First-principles data

* Y₈CP₃S₃ (R3̄m, rhombohedral): r2SCAN ρλ along the worst axis 26.3 ×10⁻¹⁶ Ω m²
* Ag3Zn3Ga2 (C2/m): r2SCAN ρλ along the worst axis 16.4 ×10⁻¹⁶ Ω m²
* IrCoCl₆ (P1, triclinic): r2SCAN+U+rVV10 ρλ along the worst axis 83.7 ×10⁻¹⁶ Ω m², spin polarization of the current 100 %
* BiGa₂Au₂ (I4/mmm, tetragonal): r2SCAN ρλ along the worst axis 14.1 ×10⁻¹⁶ Ω m²
* Ga₄RhNi₂Sr (R3̄m, rhombohedral): r2SCAN ρλ along the worst axis 45.5 ×10⁻¹⁶ Ω m²
* Au₂MgSr (R3̄m, rhombohedral): r2SCAN ρλ along the worst axis 24.3 ×10⁻¹⁶ Ω m²
* In₂Zn₂Mg₇ (C2/m, monoclinic): r2SCAN ρλ along the worst axis 15.8 ×10⁻¹⁶ Ω m²
* Ti4ZnSn (C2/m): r2SCAN ρλ along the worst axis 36.8 ×10⁻¹⁶ Ω m²
* Ga₄Au₃Cu₇ (C2/m, monoclinic): r2SCAN ρλ along the worst axis 11.8 ×10⁻¹⁶ Ω m²
* AlGa₂PdY (I4̄m2, tetragonal): r2SCAN ρλ along the worst axis 15.9 ×10⁻¹⁶ Ω m²
* Ga₆La₂Sr (P6/mmm, hexagonal): r2SCAN ρλ along the worst axis 26.5 ×10⁻¹⁶ Ω m²
* Pa2ZnAl3 (P63/mmc): r2SCAN ρλ along the worst axis 19.7 ×10⁻¹⁶ Ω m², spin polarization of the current 18 %